First-principles data

Y at the bcc Mo Σ13 (431)[-111] symmetric tilt boundary, most stable solute configuration, Γ = 1/1.01 atoms/nm²
functional: r2SCAN
shortest Y-Mo distance from the solute: 2.83 Å
Bader charge of the Y solute: 1.40 e
Voronoi volume of the Y solute: 19.6 Å³